First-principles data

Task: estimate the r2SCAN with the gap of HSE06, with independent particles result for Cd2 Mg1 O3 (#36).
Answer: 193 nm k value of the film 0.44 and n (film, λ = 193 nm) 1.91